Calculated properties

gaseous MoMeCl4⁻, triplet, anion of: tetrachloro(methyl)molybdenum | ωB97X-D3(BJ) | largest Cl-Mo-Cl angle: 176 degrees
gaseous MoPhCl5, name: pentachloro(phenyl)molybdenum | ωB97X-D3(BJ) | largest Cl-Mo-Cl angle: 160 degrees